According to r2SCAN+U, MoO(OH) (I4/m, no. 87) has a bulk modulus K of 58 GPa.